Simulation summary

crystal, space group, system, method, ⁶⁹Ga quadrupole coupling constant [MHz], N↑ − N↓ in the atom's Voronoi cell [electrons]
wurtzite GaN, P63mc, "Ir on Ga's site, charge +1, spin 1/2, about Cs symmetry, nucleus: Ga with 4 N at 1.93 to 1.94 Å, 3.26 Å from the atom with the most spin, mean of 2 alike", DD-PBE0 on HSE06 geometries, 9.14, 0.013